Simulation summary

CaAu2 in No. 74 by DFT (r2SCAN) (remark: not checked against measurements) → ballistic conductance per area (across the (111) plane) 0.505 ×10¹⁵ S/m², ballistic conductance per area (mean over all planes) 0.476 ×10¹⁵ S/m²